* Nb4AsP3 in Cm: r²SCAN+SOC density of states within about 0.4 eV of the Fermi level 0.238 states/eV per atom